At the r2SCAN level, Bi$_4$V$_2$O$_{11}$ in #2 shows a bulk elastic modulus of 54 GPa. According to r2SCAN, YPt$_4$In in #216 has a total DOS at the Fermi energy calculated with SOC of 0.49 per eV per atom. At the r2SCAN level, LaMgSn6 in P4/mmm shows an interband contribution to ε$_2$ at 3 eV of 15 and an interband contribution to ε$_2$ at 5 eV of 4.4. According to r2SCAN+U, Sr2PuCl8 in C2/m has a Pu magnetic moment of 3.83 μB. At the r2SCAN+rVV10 level, Al$_3$H$_7$S in #156 shows an E$_{hull}$ of 73 meV atom⁻¹, a cohesive energy of the solid of 2.97 eV atom⁻¹ and a density ρ of 1.37 g/cm^3. According to r2SCAN+rVV10, La$_3$N$_2$ in #164 has a wavelength of the reflectance dip of 540 nm and a reflectivity at the dip wavelength of 20 %. At the r2SCAN level, Pd8Al21 in I41/a shows a N(E$_F$) of 0.23 per eV per atom. At the r2SCAN level, monoclinic Pm$_2$O$_3$ (remark: 4f levels left out) shows a first-order pressure coefficient of the electronic gap of 17.9 meV/GPa, a calculated volume deformation potential of the band gap a$_V$ of -2.38 eV and a modulus of hydrostatic compression of 133 GPa. At the r2SCAN shifted to the HSE06 gap level, K$_3$Li$_2$RhF$_9$ in #164 shows an ordinary index n$_o$ at 589 nm (E ⊥ c) of 1.74 and a RI at 589 nm (along c) of 1.61. At the r2SCAN level, YTa$_6$C$_3$S$_6$ in #12 shows an yttrium 4d density of states at the Fermi energy per eV per yttrium atom of 0.25, a tantalum 5d density of states at the Fermi energy per eV per tantalum atom of 0.44, a carbon 2p density of states at the Fermi energy per eV per carbon atom of 0.050 and a sulfur 3p density of states at the Fermi energy per eV per sulfur atom of 0.090. At the r2SCAN+rVV10 level, CaInBr$_3$ in #63 shows a bulk elastic modulus of 24 GPa. According to r2SCAN, Y$_5$RuZn$_4$ in #123 has a mean imaginary dielectric constant ε₂ due to interband transitions at wavelengths of 800 to 2500 nm of 19.